Calculated properties

WC run on Bi-IV finished: density of electronic states g(E) within roughly 0.4 eV on either side of the Fermi level = 0.543 states/eV per atom